{"formula": "silver dicyanamide (AgC2N3)", "sg": "Cmcm", "xc": "rev-vdW-DF2", "formation energy [eV/atom]": 0.4}
{"formula": "CaIn2LaNi4", "sg": "P-6m2", "xc": "DFT (PBEsol)", "formation energy [eV/atom]": -0.3}
{"formula": "Al4Ga3InP8", "sg": "R3m", "xc": "r2SCAN meta-GGA", "formation energy [eV/atom]": -0.6}
{"formula": "Cd2Pd3", "sg": "I4/mmm", "xc": "DFT (PBEsol)", "formation energy [eV/atom]": -0.3}
{"formula": "Cu3Hg2Ti", "sg": "P-3m1", "xc": "r2SCAN+SOC", "formation energy [eV/atom]": 0.1}
{"formula": "KHfF5", "sg": "Immm", "xc": "SevenNet-0 (machine-learned potential)", "formation energy [eV/atom]": -3.6}
{"formula": "NaTe", "sg": "P63/mmc", "xc": "DFT-LDA", "formation energy [eV/atom]": -0.7, "experimental value": "NaTe (phase not stated): formation enthalpy -41.4 kcal/mol (298 K)"}
{"formula": "FKO4SZn", "sg": "C2/c", "xc": "BEEF-vdW", "formation energy [eV/atom]": -1.8}
{"formula": "C6Si5Sn", "sg": "P3m1", "xc": "AM05", "remark": "doubtful: it includes the strain energy of another functional's geometry", "formation energy [eV/atom]": 0.0}
{"formula": "Ga7N3Sb4", "sg": "R3", "xc": "MS2", "remark": "doubtful: it includes the strain energy of another functional's geometry", "formation energy [eV/atom]": 0.0}
{"formula": "K2S2O5", "sg": "P21/m", "xc": "r2SCAN meta-GGA", "formation energy [eV/atom]": -1.7, "experimental value": "formation enthalpy -1534 kJ/mol, or -1.767 eV/atom (298 K)"}
{"formula": "AuBaMg2", "sg": "R3m", "xc": "r2SCAN meta-GGA", "formation energy [eV/atom]": -0.4}
{"formula": "Ce3NaRb2S6", "sg": "C2/m", "xc": "DFT (PBEsol)", "formation energy [eV/atom]": -1.7}
{"formula": "Hf2MgSn", "sg": "P4/mmm", "xc": "HSE06 hybrid DFT", "remark": "doubtful: it includes the strain energy of another functional's geometry", "formation energy [eV/atom]": -0.2}
{"formula": "GeSiWZr", "sg": "Pmm2", "xc": "vdW-DF-cx", "remark": "doubtful: it includes the strain energy of another functional's geometry", "formation energy [eV/atom]": -0.2}
{"formula": "Cu2IrZn", "sg": "P4/mmm", "xc": "AM05", "remark": "doubtful: it includes the strain energy of another functional's geometry", "formation energy [eV/atom]": -0.1}
{"formula": "GePd2S8Si", "sg": "P-1", "xc": "r2SCAN+rVV10", "remark": "doubtful: it includes the strain energy of another functional's geometry", "formation energy [eV/atom]": -0.5}
{"formula": "CoGeNiSi3", "sg": "R3m", "xc": "DFT (PBEsol)", "formation energy [eV/atom]": -0.5}
{"formula": "IrNiSi", "sg": "P42/mmc", "xc": "DFT-LDA", "formation energy [eV/atom]": -0.5}
{"formula": "barium hexafluorostannate (BaSnF6)", "sg": "Fm-3m", "xc": "r2SCAN meta-GGA", "formation energy [eV/atom]": -3.3}
{"formula": "Ba4Si2Se3S5", "sg": "P1", "xc": "DFT (PBEsol)", "formation energy [eV/atom]": -1.6}
{"formula": "Fe4Ir", "sg": "I4/m", "xc": "r2SCAN meta-GGA", "formation energy [eV/atom]": -0.1}
{"formula": "MoSi2V2", "sg": "P4/mbm", "xc": "r2SCAN meta-GGA", "formation energy [eV/atom]": -0.5}
{"formula": "NaLiSnF6", "sg": "P312", "xc": "rSCAN", "remark": "doubtful: it includes the strain energy of another functional's geometry", "formation energy [eV/atom]": -3.0}
{"formula": "Zn3Al5", "sg": "Cmmm", "xc": "HSE06 hybrid DFT", "formation energy [eV/atom]": 0.0}
{"formula": "TaNb2Mo5", "sg": "I4/mmm", "xc": "DFT (PBEsol)", "formation energy [eV/atom]": -0.1}
{"formula": "BAl4As4Sb", "sg": "I-4m2", "xc": "MS-PBEl", "formation energy [eV/atom]": -0.2}
{"formula": "LaNiPtZn", "sg": "R3m", "xc": "r2SCAN meta-GGA", "formation energy [eV/atom]": -0.7}
{"formula": "Ga3Hf2Ni", "sg": "R-3m", "xc": "PET-OMat-S (machine-learned potential)", "formation energy [eV/atom]": -0.5}
{"formula": "In2LuZr3", "sg": "P-3m1", "xc": "r2SCAN meta-GGA", "formation energy [eV/atom]": -0.3}
{"formula": "AlCaZn", "sg": "F-43m", "xc": "PET-MAD-S 1.6 (machine-learned potential)", "formation energy [eV/atom]": -0.1}
{"formula": "A15 trimolybdenum silicide", "sg": "Pm-3n", "xc": "r2SCAN meta-GGA", "formation energy [eV/atom]": -0.3, "experimental value": "formation enthalpy -116.5 kJ/mol (cubic)"}